DFT results

Within DFT (PBEsol), a neutral In antisite on the As site (site 3 of 8) in ordered In0.625Al0.375As (Pm, no. 6) (relative to the pure elements, supercell of 32 atoms) (remark: doubtful) is found to have a formation energy of 2.3 eV.
Within rVV10, a neutral missing Se atom (site 2 of 9) in ordered PtSe1.8Te0.2 (P3m1, no. 156) (relative to the pure elements, supercell of 60 atoms) is found to have a formation energy of 1.8 eV.
Within MACE-MPA-0 (machine-learned potential), a neutral Zn-on-Rh antisite in ScRhZn4 (F-43m) (24-atom cell, from the pure elements) is found to have a formation energy of 2.0 eV.
Within PET-OMAD-S (machine-learned potential), a neutral Sr interstitial in SrInBi2 (P4/mmm) (32-atom cell, from the pure elements) is found to have a formation energy of -0.1 eV.
A neutral missing Ba atom in Ba2CuFO2 (R-3m, no. 166) (relative to the pure elements, supercell of 42 atoms) was studied in N12 (remark: doubtful: it includes the strain energy of another functional's geometry), where its formation energy equals 6.0 eV.
A neutral Se vacancy (site 1 of 5) in HfPt4Se10 (P-3m1) (45-atom cell, from the pure elements) was studied in r²SCAN+D3(BJ), where its formation energy equals 2.2 eV.
A neutral missing Br atom in Br6GeRbSb (P312, no. 149) (relative to the pure elements, supercell of 27 atoms) was studied in hybrid DFT (HSE06) (remark: doubtful: it includes the strain energy of another functional's geometry), where its formation energy equals 1.6 eV.
A neutral Sr self-interstitial in AgO6Sr5 (C2/m, no. 12) (relative to the pure elements, supercell of 36 atoms) was studied in SevenNet-l3i5 (machine-learned potential) (remark: doubtful: a label or description may not fit the structure that was computed), where its formation energy equals -2.7 eV.
A neutral Sn antisite on the Ge site (site 2 of 4) in C2Ge4Si5Sn (P1, no. 1) (relative to the pure elements, supercell of 24 atoms) was studied in DFT (r2SCAN), where its formation energy equals 1.0 eV.
Within DFT (PBEsol), a neutral F vacancy (next to 3 Mg) in Mg3CdF8 (Cmmm) (24-atom cell, from the pure elements) is found to have a formation energy of 6.3 eV.
A neutral Sc antisite on the In site in In2ScZr9 (P4/mmm, no. 123) (relative to the pure elements, supercell of 24 atoms) was studied in MS0 (remark: doubtful: it includes the strain energy of another functional's geometry), where its formation energy equals 1.6 eV.
Within PET-OMat-S (machine-learned potential), a neutral As antisite on the P site in As2Ga4NP (P-4m2, no. 115) (relative to the pure elements, supercell of 32 atoms) is found to have a formation energy of 0.3 eV.
A neutral missing As atom (next to 1 Al and 3 Ga) in Al5As4Ga3P4 (R3m, no. 160) (relative to the pure elements, supercell of 48 atoms) was studied in SevenNet-0 (machine-learned potential), where its formation energy equals 2.6 eV.
Within MACE-MPA-0 (machine-learned potential), a neutral missing S atom (next to 3 Mn) in Mn2S6Sn (C2/m, no. 12) (relative to the pure elements, supercell of 27 atoms) (remark: doubtful: it includes the strain energy of another functional's geometry) is found to have a formation energy of 1.0 eV.
Within DFT (PBEsol), a neutral Sb-on-As antisite in PtSbAs (P213) (48-atom cell, from the pure elements) is found to have a formation energy of 0.3 eV.
A neutral O vacancy (site 1 of 5) in Zr2O (P312) (36-atom cell, Zr-rich) was studied in SevenNet-l3i5 (machine-learned potential), where its formation energy equals -0.1 eV.
Within DFT (r2SCAN), a neutral H interstitial in CdPb3SSe3 (P1, no. 1) (relative to the pure elements, supercell of 32 atoms) is found to have a formation energy of 1.4 eV.
A neutral Cu-on-Zr antisite in ZrCu4Zn (F-43m) (24-atom cell, from the pure elements) was studied in DFT (PBEsol), where its formation energy equals 1.8 eV.
A neutral missing Pt atom (next to 12 Pt) in AgPt7 (Fm-3m, no. 225) (32-atom simulation cell, Ag-rich chemical potentials) was studied in TM (remark: doubtful: it includes the strain energy of another functional's geometry), where its formation energy equals 2.1 eV.
A neutral Ge antisite on the Sn site in ordered Sn0.125Ge0.75Si0.125 (Amm2, no. 38) (relative to the pure elements, supercell of 32 atoms) was studied in LAK, where its formation energy equals -0.3 eV.
A neutral Ir interstitial in Ir2Al3 (P-3m1) (45-atom cell, Al-rich) was studied in r²SCAN+SOC, where its formation energy equals -0.1 eV.
Within hybrid DFT (HSE06), a neutral missing Sc atom (15-fold site) in OPdSc3 (Cmcm, no. 63) (relative to the pure elements, supercell of 30 atoms) (remark: doubtful: it includes the strain energy of another functional's geometry) is found to have a formation energy of 2.1 eV.
Within BLYP, a neutral missing Ge atom in Lu2Ge2O7 (lutetium digermanate) (C2/m, no. 12) (relative to the pure elements, supercell of 33 atoms) (remark: doubtful: it includes the strain energy of another functional's geometry) is found to have a formation energy of 10.2 eV.
Within hybrid DFT (HSE06), a neutral Se self-interstitial in Cd5SeTe5Zn (Cm, no. 8) (relative to the pure elements, supercell of 36 atoms) (remark: doubtful: it includes the strain energy of another functional's geometry) is found to have a formation energy of 0.6 eV.